scalar-relativistic PBE0 run on an isolated pair of neutral Al and Cr atoms, lowest electronic state found, head-on collision, by centre-of-mass energy (remark: not checked against measurements) finished: distance of closest approach (at 1 eV) = 1.926 Å, distance of closest approach (at 3 eV) = 1.743 Å, distance of closest approach (at 10 eV) = 1.446 Å, distance of closest approach (at 30 eV) = 1.171 Å, distance of closest approach (at 100 eV) = 0.908 Å, distance of closest approach (at 300 eV) = 0.656 Å
scalar-relativistic ωB97M-V run on single gas-phase pair of neutral K and Cu atoms, lowest electronic state found, head-on collision, vs. center-of-mass energy (remark: not checked against measurements) finished: distance of closest approach (at 1 eV) = 1.874 Å, distance of closest approach (at 3 eV) = 1.698 Å, distance of closest approach (at 10 eV) = 1.442 Å, distance of closest approach (at 30 eV) = 1.198 Å, distance of closest approach (at 100 eV) = 0.926 Å, distance of closest approach (at 300 eV) = 0.704 Å
scalar-relativistic Hartree-Fock run on single gas-phase pair of neutral F and Ti atoms, lowest electronic state found, head-on collision, vs. center-of-mass energy (remark: not checked against measurements) finished: distance of closest approach (at 1000 eV) = 0.3807 Å, distance of closest approach (at 3000 eV) = 0.234 Å
scalar-relativistic PBE0 run on single gas-phase pair of neutral He and Sr atoms, lowest electronic state found, head-on collision, vs. center-of-mass energy (remark: not checked against measurements) finished: distance of closest approach (at 1 eV) = 1.983 Å, distance of closest approach (at 3 eV) = 1.611 Å, distance of closest approach (at 10 eV) = 1.264 Å, distance of closest approach (at 30 eV) = 0.948 Å, distance of closest approach (at 100 eV) = 0.647 Å, distance of closest approach (at 300 eV) = 0.436 Å
scalar-relativistic MP2 run on single gas-phase pair of neutral Li and Zn atoms, lowest electronic state found, head-on collision, vs. center-of-mass energy (remark: not checked against measurements) finished: distance of closest approach (at 1 eV) = 1.975 Å, distance of closest approach (at 3 eV) = 1.604 Å, distance of closest approach (at 10 eV) = 1.196 Å, distance of closest approach (at 30 eV) = 0.890 Å, distance of closest approach (at 100 eV) = 0.637 Å, distance of closest approach (at 300 eV) = 0.4331 Å
scalar-relativistic PBE0 run on single gas-phase pair of neutral Zr and Cd atoms, lowest electronic state found, head-on collision, vs. center-of-mass energy (remark: not checked against measurements) finished: distance of closest approach (at 1 eV) = 2.284 Å, distance of closest approach (at 3 eV) = 2.080 Å, distance of closest approach (at 10 eV) = 1.785 Å, distance of closest approach (at 30 eV) = 1.489 Å, distance of closest approach (at 100 eV) = 1.178 Å, distance of closest approach (at 300 eV) = 0.927 Å
scalar-relativistic ωB97M-V run on single gas-phase pair of neutral Si and S atoms, lowest electronic state found, head-on collision, vs. center-of-mass energy (remark: not checked against measurements) finished: distance of closest approach (at 1 eV) = 1.461 Å, distance of closest approach (at 3 eV) = 1.421 Å, distance of closest approach (at 10 eV) = 1.320 Å, distance of closest approach (at 30 eV) = 1.151 Å, distance of closest approach (at 100 eV) = 0.874 Å, distance of closest approach (at 300 eV) = 0.625 Å
scalar-relativistic ωB97M-V run on an isolated pair of neutral Kr and Sb atoms, lowest electronic state found, head-on collision, by centre-of-mass energy (remark: not checked against measurements) finished: distance of closest approach (at 1 eV) = 2.763 Å, distance of closest approach (at 3 eV) = 2.249 Å, distance of closest approach (at 10 eV) = 1.859 Å, distance of closest approach (at 30 eV) = 1.547 Å, distance of closest approach (at 100 eV) = 1.213 Å, distance of closest approach (at 300 eV) = 0.937 Å
scalar-relativistic r²SCAN run on single gas-phase pair of neutral Sn and Tl atoms, lowest electronic state found, head-on collision, vs. center-of-mass energy (remark: not checked against measurements) finished: distance of closest approach (at 300 eV) = 1.033 Å, distance of closest approach (at 1000 eV) = 0.773 Å, distance of closest approach (at 3000 eV) = 0.568 Å
scalar-relativistic PBE0 run on an isolated pair of neutral S and Rb atoms, lowest electronic state found, head-on collision, by centre-of-mass energy (remark: not checked against measurements) finished: distance of closest approach (at 1000 eV) = 0.527 Å, distance of closest approach (at 3000 eV) = 0.3504 Å
scalar-relativistic ωB97M-V run on an isolated pair of neutral Li and Nb atoms, lowest electronic state found, head-on collision, by centre-of-mass energy (remark: not checked against measurements) finished: distance of closest approach (at 1 eV) = 1.785 Å, distance of closest approach (at 3 eV) = 1.561 Å, distance of closest approach (at 10 eV) = 1.225 Å, distance of closest approach (at 30 eV) = 0.979 Å, distance of closest approach (at 100 eV) = 0.712 Å, distance of closest approach (at 300 eV) = 0.500 Å
scalar-relativistic Hartree-Fock run on single gas-phase pair of neutral Te and Tl atoms, lowest electronic state found, head-on collision, vs. center-of-mass energy (remark: not checked against measurements) finished: distance of closest approach (at 300 eV) = 1.048 Å, distance of closest approach (at 1000 eV) = 0.784 Å, distance of closest approach (at 3000 eV) = 0.575 Å